Pd3CoLa2Ge4 (#99), substitutional calcium on the lanthanum site (18-fold site), sublattice concentration 1/8 by HSE12 => D(E) averaged from about 0.4 eV below to about 0.4 eV above EF 0.426 states/eV per atom